compound & symmetry & functional & result \\
\hline
RbHg2PaBr6 & P21/c & r2SCAN+rVV10 & Rb 4p orbital occupancy per atom 6.0; normalized first moment of the occupied Rb 4p projected density of states about the VBM -10.37 eV; Hg 5d orbital occupancy per atom 10; normalized first moment of the occupied Hg 5d projected density of states about the VBM -4.33 eV; Pa 6d orbital occupancy per atom 2.6; Pa 5f orbital occupancy per atom 1.6 \\
Ni$_{4}$MgB$_{4}$ & #86 & r2SCAN & L* (CIELAB colour) 78; CIE a* -2; b* coordinate in CIELAB colour space 4; CIE 1976 a,b chroma 5 \\
WNb$_{3}$Ba$_{2}$O$_{12}$ & #166 & r2SCAN+U & net magnetic moment μ 0.0 μB/atom \\
K2BaSnTe4 & I-42m & r2SCAN+rVV10 & density of states effective mass for electrons 0.39 m_0; effective density of states for electrons at T = 300 K 6.1e+18 cm^-3; energy separation to the next conduction band 1.57 eV; hole effective mass 0.92 m_0; hole DOS effective mass 1.2 m_0; VB effective density of states at 300 K 3.2e+19 cm^-3 \\